According to PET-MAD-S 1.6 (machine-learned potential), monoclinic SrTeF6 (space group C2/m) has a min. optical phonon freq. at Γ (imag. as negative) of -63.52 1/cm.
At the DFT (PBEsol) level, monoclinic ordered AlAs0.6Sb0.4 (space group Cm) shows a min. optical phonon freq. at Γ (imag. as negative) of 57.15 1/cm.